Simulation summary

We ran r²SCAN+rVV10 on GeC in P6$_3$/mmc and found that its density is 4.363 g/cm³, its mean distance to the nearest neighbour is 1.856 Å, its lattice constant a is 3.215 Å, its lattice constant c is 7.198 Å and its mean distance from the Ge site to its 3 nearest neighbours is 1.856 Å.